DFT results

## NiMgZn$_2$ (space group #123)
revTPSS results
remark: doubtful
mean Fermi velocity ⟨v$_F$⟩: 6.947 10⁵ m/s

## CsCl-type AuZn
revPBE results
remark: doubtful
mean Fermi velocity ⟨v$_F$⟩: 15.18 10⁵ m/s

## CoFe (space group #221), +1% uniaxial strain along [111]
RPBE results
remark: doubtful
mean Fermi velocity ⟨v$_F$⟩: 3.832 10⁵ m/s

## delta′-NbN
DFT (PBEsol) results
remark: doubtful
mean Fermi velocity ⟨v$_F$⟩: 4.742 10⁵ m/s